Crystal & Symmetry & Case & Theory & Result \\
\hline
Na2Ga11O17 & No. 166 & - & r²SCAN & variation of reflectance R with polarisation at 633 nm 0 points; ⟨ε2^inter⟩ (λ = 800–2500 nm) 1.0; average C_abs/V of a small sphere in water (λ = 700–1350 nm) 20.8 μm² per μm³; average C_abs/V of a small sphere in water (λ = 400–700 nm) 0.9 μm² per μm³ \\
Ca2Bi2TiTa2O12 & P1 & - & r²SCAN & ΔHf -2.82 eV/atom \\
Na2BiNbO6 & No. 14 & start: r²SCAN, carriers: electrons & G0W0@r²SCAN, with spin-orbit coupling where it matters, averaged at 300 K, over all directions & average electron effective mass (G0W0) 0.40 m_e \\
SrMgI4 & Pnma & - & r²SCAN+rVV10 & ΔHf -1.51 eV/atom \\